Computed values

adsorbed Si3H8 on tetragonal WSi2(112) (Si termination, Si precoverage 14.5 nm⁻²) (1.24 nm² cell) was studied in rev-vdW-DF2 (remark: the surface itself rearranges; the layer rearranges into a lower form than its reference; an adsorbed state may be short-lived; the search may have missed a lower arrangement of the layer), where its maximum Si-H bond length within the adsorbate equals 1.50 angstrom and its silicon–silicon bond length in the adsorbate equals 2.35 angstrom.